| compound | space group | case | functional | remark | result |
|---|---|---|---|---|---|
| MoSi7C8 | P3m1 | - | GGA-PBEsol | - | average volume per atom 10.7 Å^3/atom |
| Hg6Mg2S5Se3 | P3m1, no. 156 | - | BEEF-vdW | - | average volume per atom 28.1 Å^3/atom |
| C8H8OS2 | P-1 | +1.5% biaxial strain in the (001) plane | DFT-LDA | - | computed band gap Eg 2.01 eV |
| Ni4PdMn | F-43m, no. 216 | spins parallel | GGA-PBEsol | - | DOS within ~0.4 eV of EF 1.476 states/eV per atom; maximum local spin moment 3.624 μ_B |
| HfTi2C | P63/mmc, no. 194 | - | HSE | without LO-TO splitting | highest phonon wavenumber at q = 0 (without LO–TO splitting) 617 cm-1 |
| Ti2TaMoNi2 | P4mm | - | HSE12s | - | computed band gap Eg 0.00 eV |
| Ni8W | I4/mmm, no. 139 | -1.2% uniaxial strain along [100] | PET-OMat-S (machine-learned potential) | - | average volume per atom 11.2 Å^3/atom |
| TiTa4Hf5 | P4/mmm | - | PET-OMat-S (machine-learned potential) | - | isotropic shear modulus μ (Hill approximation) 32.48 GPa; isotropic Young's modulus in the Voigt–Reuss–Hill (VRH) scheme 89.01 GPa; C11 148.5 GPa; C12 117.1 GPa; C13 96.01 GPa; C33 126.8 GPa |
| NbV4Rh | F-43m | - | GGA-PBEsol | - | lowest optical phonon frequency at Γ (imaginary shown as negative) 117.4 cm-1 |
| Sn2NbSe2S4 | C2/m, no. 12 | -0.75% biaxial strain in the (001) plane | TM | - | DOS within ~0.2 eV of EF 0.252 states/eV per atom |
| Ru6Co | R-3m | at 1.5 GPa | PBEsol+DMFT | - | largest long-lived d-shell local moment in the paramagnetic state 0.516 μ_B; maximum instantaneous local moment of a d shell 1.622 μ_B; mass enhancement factor 1.387 |
| CsNaHgBi | R3m | - | BEEF-vdW | - | average volume per atom 45.0 Å^3/atom |